Q: What does r²SCAN-D4//ωB97X-D3(BJ) give for the gas-phase dissociative electron attachment e⁻ + GaMe2(hmds) → GaMe2⁻ + hmds (hmds: bis(trimethylsilyl)amido) (remark: not checked against measurements)?
A: The minimum energy thermochemically required for the reaction at 0 K is 3.01 eV.

Task: estimate the transition-state theory with Eckart tunneling on ωB97M-V//ωB97X-D3(BJ) result for the gas-phase activation of H2S by Rh(Me-amd)(CO)2 to give the oxidative addition product RhH(Me-amd)(SH)(CO)2 (Me-amd: N,N'-dimethylacetamidinate) (remark: this method missed its lab check on rates; may be far slower at low pressure).
Answer: log10 of the bimolecular rate constant in cm³/(molecule·s) at 100 °C (high-pressure limit) -24.2, log10 of the bimolecular rate constant in cm³/(molecule·s) at 200 °C (high-pressure limit) -22.0, log10 of the bimolecular rate constant in cm³/(molecule·s) at 300 °C (high-pressure limit) -20.5 and log10 of the bimolecular rate constant in cm³/(molecule·s) at 400 °C (high-pressure limit) -19.4